Computed values

Q: What does RPBE//rev-vdW-DF2 give for N(CH$_3$)$_3$ adsorbed on Rh(111) (cell cross-section 1.01 nm^2)?
A: The mean adsorption energy per adsorbate (negative if bound) (1.0 per nm²) is -0.10 eV, the mean adsorption energy per adsorbate (negative if bound) (2.0 per nm²) is 0.13 eV and the mean adsorption energy per adsorbate (negative if bound) (3.0 per nm²) is 0.35 eV.